Computed values

[DFT-HSE06] AlBIn₂NP₃ in No. 8: enthalpy of mixing ΔH_mix from the Cm end members Al₃BNP₃ and In₃BNP₃ = -43.82 meV atom⁻¹